DFT results

## an isolated pair of neutral Lu and Ir atoms, lowest electronic state found, relative to the separate atoms
scalar-relativistic ωB97M-V results
remark: not checked against measurements; lacks spin-orbit coupling, which matters here
potential energy of interaction with the atoms 1.1 Å apart: 159.4 eV
potential energy of interaction with the atoms 1.2 Å apart: 95.59 eV
potential energy of interaction with the atoms 1.3 Å apart: 56.69 eV
potential energy of interaction with the atoms 1.4 Å apart: 32.69 eV
potential energy of interaction with the atoms 1.5 Å apart: 17.84 eV
potential energy of interaction with the atoms 1.6 Å apart: 8.682 eV